Calculated properties

| Compound | Space group | Theory | Remark | r2SCAN E_act for NH3_ads dissociation [eV] | Transition-state (TS) energy for NH3 splitting at the r2SCAN level [eV] |
|---|---|---|---|---|---|
| CaCoCuGe2LaN2(1 1 1) surface | Pmm2, No. 25 | DFT-r2SCAN | on the second side of (111), N next to La, H to Ca, La and N | 0.61 | -0.14 |